{"compound": "amorphous In-Ga-Zn-O (In:Ga:Zn = 1:1:2)", "system": "Ga atom (bonded to 4 O; 3.42 Å from the defect) at interstitial H (charge -1; as H on metal; nearest metals Zn at 1.6 Å, In at 1.9 Å, Ga at 2.5 Å, Ga at 3.0 Å and Ga at 3.4 Å)", "method": "r2SCAN meta-GGA", "remark": "not checked against measurements; a learned potential made the glass; usually not the lowest form at this charge; includes a lasting rearrangement of the glass; without the cell's charged background, about 0.2 eV higher per unit of positive charge; with the core hole its sign may differ", "initial-state Ga 1s core-level binding energy shift relative to the Ga average in the defect-free film [eV]": -0.10, "defect-induced initial-state shift in the Ga 1s binding energy of the same atom [eV]": 0.06}